Simulation summary

compound & symmetry & case & functional & change in total relaxation volume on association of the two defects [Å^3] & max. displacement of a matrix atom [Å] & B Bader charge [e] & shortest B-Mo interatomic distance [Å] & H Bader charge [e] & shortest H-Mo interatomic distance [Å] \\
\hline
molybdenum (Mo) & Im$\bar{3}$m & B-H interstitial pair, 3.60 Å pair in a 108-site cell, first shells of 6 Mo for B and 4 Mo for H, 1 host atom common to both & DFT-r2SCAN & -0.1 & 0.41 & -1.01 & 1.99 & -0.53 & 1.83 \\